Compound, Symmetry, Case, Functional, Remark, Energy of substitution [eV]
rhombohedral magnesium carbodiimide, R-3m, "Cd_Mg defect, 1 out of 8", r2SCAN+rVV10, -, 3.17
rhombohedral Sn2Ge4Te7, R-3m, "Si_Ge defect (site 2 of 2), 1 out of 16", DFT-r2SCAN, doubtful: it includes the strain energy of another functional's geometry, 0.52
rock-salt zinc monoxide, Fm-3m, "Ag_Zn defect, 1 out of 16", DFT-PBEsol, doubtful, 3.39
rhombohedral gold gallium sulfide AuGaS2, R-3m, "As_S defect, 1 out of 14", DFT-HSE06, doubtful: it includes the strain energy of another functional's geometry, 2.25
AgCu4AuSn2, Amm2, "Zn substituting for Ag, 1 in 4", optPBE-vdW, doubtful: it includes the strain energy of another functional's geometry, -0.12
CdP2, Pna21, "Al substituting for Cd, 1 in 8", DFT (LDA), doubtful: it includes the strain energy of another functional's geometry, 0.15
D022 VPt3, I4/mmm, "Pd substituting for Pt (site 1 of 2), 1 in 24", DFT-r2SCAN, -, 0.12
monoclinic ordered Ta0.4Nb0.6Ru, P2/m, "Pb_Ta defect, 1 out of 6", optB88-vdW, doubtful: it includes the strain energy of another functional's geometry, 2.44
cubic Ta15W intermetallic, Pm-3m, "substitutional vanadium impurity at the Ta site (site 1 of 4), 1 out of 30", OFR2, doubtful: it includes the strain energy of another functional's geometry, 0.29
tetragonal nickel aluminum oxide Ni2AlO4, I41/amd, "Zn_Al defect, 1 out of 4", DFT-PBEsol, -, 3.39
cubic strontium titanium trioxide, -, "Ir_Ti defect, 1 out of 8", r2SCAN+rVV10, -, 8.22
monoclinic Sr3Ag8In3 intermetallic, C2/m, "Zn_In defect (next to 6 Ag and 2 In), 1 out of 6", DFT-HSE06, doubtful: it includes the strain energy of another functional's geometry, 0.29